Q: What does DFT (PBE) give for the (110) face of TiMoGe2Si2 (space group F222) (d_slab = 4.2 Å)?
A: The density of states within about 0.2 eV of the Fermi level is 0.546 states/eV per atom.